Simulation summary

CsAu5Te3 (cesium gold telluride) (No. 11); r2SCAN+rVV10; net magnetic moment μ: 0.0 μB/atom